Computed values

crystal, space group, case, method, EA [eV], experiment
rhombohedral Bi2Se3, R-3m, "sheet, 3 layers", rev-vdW-DF2, 5.35, -
rhombohedral CLaLuO(11-20) surface, "R3m, no. 160", 3.6-Å-thick slab, revPBE+D3(BJ), 1.70, -
monoclinic BiSb(0 0 1) surface, "P2/c, no. 13", 6.4-Å-thick slab, DFT (PBE), 3.56, -
monoclinic Bi3SbTe6, "Cm, no. 8", "ultrathin sheet, 1-layer-thick film", DFT-LDA, 4.36, -
rhombohedral Pb2SSe(11-20) surface, "R-3m, no. 166", 8.5-Å-thick slab, revPBE, 3.11, -
delafossite CuInO2, R-3m, "(11-20) surface, 5.0 Å film", HSE06+D3(BJ), 3.88, -
rhombohedral O2SrZr(11-20) surface, "R3m, no. 160", 7.3-Å-thick slab, WC, 2.44, -
hexagonal InN(10-10) surface, -, 9.2-Å-thick slab, HSEsol, 4.80, InN (P63mc): electron affinity 5.8 eV
monoclinic MoSe4W, "C2/m, no. 12", "ultrathin sheet, 1-layer-thick film", PBE+D3(BJ), 3.65, -
SnGeSeTe, R3m, "(010) surface, 6.3 Å film", optB88-vdW, 4.37, -
hexagonal GeSn(10-10) surface, "P63mc, no. 186", 7.4 Å thick hydrogen-passivated film, DFT (PBE), 3.67, -
monoclinic GaK3P2(1 1 0) surface, "C2/c, no. 15", 7.3-Å-thick slab, optB88-vdW, 2.59, -
AsGa, -, "thin film exposing the (10-10) face, ca. 10 Å thick, outermost arsenic exchanged for phosphorus", DFT-LDA, 4.25, -
monoclinic Hf4Se10Zr, "C2/m, no. 12", "ultrathin sheet, 1-layer-thick film", LAK, 4.88, -
orthorhombic CSi3(1 0 0) surface, "Pmn21, no. 31", 10.0-Å-thick slab, PW91, 4.41, -
CdMgSSe, P3m1, "(11-20) surface, 6.3 Å film", DFT (PBEsol), 3.75, -